[M08-HX] BaBiO₂I [I4mm, #107]: calculated direct band gap = 5.826 eV